According to DFT (r2SCAN), tetragonal Fe₂₈Ga₅Te₈ [P4/m] has a net spin moment of 1.88 μ_B/atom.
According to DFT (r2SCAN), CuSbSe [Pmn21] has a net spin moment of 0.00 μ_B/atom.